DFT results

Sc3RhCu2 (space group P-3m1, #164), (10-10) face, t_film = 7.8 Å
functional: DFT (PBEsol)
density of states within about 0.2 eV of the Fermi energy: 0.853 states/eV per atom